Simulation summary

compound & symmetry & system & lab value & method & remark & result \\
\hline
rhombohedral Sb2Se3 & - & two-dimensional crystal, 1 layer & Sb2Se3 (Pnma): electron affinity 4.15 eV & HSE06+D3(BJ) & - & electron affinity 4.69 eV \\
rock-salt LiCl & Fm-3m, no. 225 & neutral vacancy on the chlorine sublattice (VCl), 54-atom cell, Li-rich & - & DFT (PBEsol) & doubtful: it includes the strain energy of another functional's geometry & defect formation enthalpy ΔHf 0.88 eV \\
CuRh2Se4 & I41/amd, no. 141 & - & - & DFT (PBEsol) & - & density of states within about 0.4 eV of the Fermi energy 0.442 states/eV per atom \\
B4N2PAs & P3m1, no. 156 & - & - & DFT (PBE) & - & θD from elastic constants 915.4 K \\
(11-20)-oriented GaAl2PAs2 surface & P3m1, no. 156 & 5.9 Å film & - & r²SCAN+D3(BJ) & - & calculated lowest direct bandgap 0.702 eV \\
PdTe2 & P-3m1 & (10-10) surface, 3.5 Å film & - & DFT (PBEsol) & - & electron affinity 4.41 eV \\
Ga2S2Te & I41md, no. 109 & neutral gallium interstitial (Ga(i)), 30-atom cell & - & DFT (PBE) & - & calculated largest Eg near the Fermi energy 0.799 eV; calculated E_LUMO − E_HOMO 0.000 eV \\
MgZn3O4 & Cmc21 & - & - & DFT (PBEsol) & - & formation energy from the elements -1.78 eV atom⁻¹ \\
chalcopyrite-type ZnSnSb2 & - & germanium replacing antimony (GeSb), 1 in 16 & - & DFT (PBEsol) & doubtful & substitutional energy 0.39 eV \\
ZrAsBr & P3m1, no. 156 & - & - & PET-OMAD-S+D3(BJ) (machine-learned potential) & - & volume per atom 23.7 Å³/atom \\
(10-10)-oriented LiMg2 surface & P-3m1, no. 164 & 10.9 Å film & - & DFT (PBEsol) & - & surface energy 0.66 J/m² \\
WGe2 & I4/mmm & (110) surface, 7.0 Å film & - & DFT-LDA & doubtful: it includes the strain energy of another functional's geometry & surface energy 1.98 J/m² \\